Calculated properties

InGaZnO4 (R3m) with Sn on 6.25% of the Zn sites (7.7×10²⁰ cm⁻³), crystal with Ga and Zn in separate layers, periodic array of neutral dopants, at the undoped r2SCAN lattice, no spin-orbit coupling by LAK on r2SCAN geometries (remark: the same calculation in HSE06 missed its lab check) -> electron optical mass 0.504 mₑ, bare plasma frequency ω<sub>p</sub> 2.05 eV